Computed values

Calculations on LaInO in P4/nmm with r2SCAN+rVV10 yield a bulk modulus of 60 GPa.
Calculations on stannite Cu2ZnSiTe4 with r2SCAN yield a bulk modulus of 57 GPa.
Calculations on Cr2Ta2O11 in R-3m with r2SCAN yield a bulk modulus of 40 GPa.
Calculations on ordered ScIn0.5Al0.5 in Fm-3m with r2SCAN yield a bulk modulus of 77 GPa.
Calculations on Ag3NSeO3 in R3c with r2SCAN+rVV10 yield a bulk modulus of 65 GPa.
With r2SCAN+U, we obtain for BaMn2O4 in Pbcn a bulk modulus of 90 GPa.
Calculations on RhAuBi4 in P4/mmm with r2SCAN+rVV10 yield a bulk modulus of 86 GPa.
With r2SCAN, we obtain for perovskite CaZrS3 in Pnma a bulk modulus of 75 GPa.
With r2SCAN+rVV10, we obtain for La3MgO in Pm-3m a bulk modulus of 60 GPa.
With r2SCAN+U, we obtain for ScCr(BO3)2 in R-3 a bulk modulus of 194 GPa.
Calculations on ordered Cu3Ta0.5Nb0.5S4 in P-4m2 with r2SCAN yield a bulk modulus of 43 GPa.
Calculations on CdSb2 in I4122 with r2SCAN+rVV10 yield a bulk modulus of 36 GPa.
Calculations on Ba4Ga3Si in Pmm2 with r2SCAN yield a bulk modulus of 25 GPa.
With r2SCAN+rVV10, we obtain for As3Te2 in R-3m a bulk modulus of 35 GPa.
With r2SCAN+rVV10, we obtain for BaIn4Se7 in Pmn21 a bulk modulus of 25 GPa.
Calculations on Zr5Co4Ni in P4/mmm with r2SCAN yield a bulk modulus of 135 GPa.
Calculations on BaCrTeO6 in C2 with r2SCAN yield a bulk modulus of 99 GPa.
With r2SCAN, we obtain for Zr8C4N in R-3m a bulk modulus of 162 GPa.
With r2SCAN+rVV10, we obtain for ordered InSb0.125As0.875 in F-43m a bulk modulus of 58 GPa.
With r2SCAN, we obtain for TaNbW in Fmm2 a bulk modulus of 223 GPa.
With r2SCAN+rVV10, we obtain for BaCu2SnS4 in P3121 a bulk modulus of 62 GPa.
With r2SCAN, we obtain for FeNi15Zn4 in P4/mmm a bulk modulus of 195 GPa.
Calculations on Hf5Sn3 in P63/mcm with r2SCAN+rVV10 yield a bulk modulus of 125 GPa.
With r2SCAN+rVV10, we obtain for Bi4Te3 in R-3m a bulk modulus of 33 GPa.
With r2SCAN, we obtain for AgAlSeS in Cc a bulk modulus of 63 GPa.
Calculations on V6CrSi in Pm-3 with r2SCAN yield a bulk modulus of 186 GPa.
With r2SCAN, we obtain for ZnIn2GeN4 in Pc a bulk modulus of 159 GPa.
Calculations on Mg4Se3S in R3m with r2SCAN+rVV10 yield a bulk modulus of 53 GPa.
With r2SCAN, we obtain for CaAg4Al in Cmmm a bulk modulus of 78 GPa.
Calculations on Cu11Mn13O32 in C2/m with r2SCAN+U yield a bulk modulus of 163 GPa.
With r2SCAN, we obtain for Hf2Pd3Cu in P4mm a bulk modulus of 168 GPa.
With r2SCAN+rVV10, we obtain for ZnIn2SeS3 in P2/m a bulk modulus of 41 GPa.